Computed values

| Crystal | Symmetry | Case | Theory | Remark | Result |
|---|---|---|---|---|---|
| YRh4NiGa2 | P4/mmm | neutral Rh vacancy, 32-atom cell | LDA | - | DOS near EF (about ±0.4 eV) 0.839 states/eV per atom; spin polarization near the Fermi level -20.62 %; M_tot per cell 3.185 μ_B; largest local spin magnetic moment μ_spin 0.490 μ_B |
| CuIn3P2S2 | P-4m2 | Bi substituting for S, 1 in 8 | PBEsol | - | energy of substitution 2.0 eV |
| triclinic As2RhSi3 | P1 | Ir_Rh center (site 1 of 2), 1/6 substitution | evGW0@r²SCAN | - | calculated maximum gap around the Fermi energy 1.032 eV; calculated energy separation between the highest filled and lowest empty states 1.032 eV |
| tetragonal CHf2N4Ti3 | I4mm | P_N center (site 2 of 4), 1/20 substitution | PBEsol | - | energy of substitution 4.4 eV |
| tetragonal InIr2Ti | I4/mmm | neutral In_Ti center, 32-atom simulation cell, with respect to the elemental phases | PBEsol | - | formation energy E_f 2.2 eV |
| Pb3SnSe2Te2 | Cm | - | r2SCAN | - | E_form -0.5 eV/atom |
| trigonal Hf3S4Te2 | P-3m1 | neutral Va_Te center, 36-atom simulation cell, with respect to the elemental phases | r2SCAN | doubtful: it includes the strain energy of another functional's geometry | formation energy E_f 2.9 eV |
| Ca2BeN2 | I4/mmm | (100) surface, 7.0 Å film | HSE06 | - | calculated electronic band gap 0.0 eV |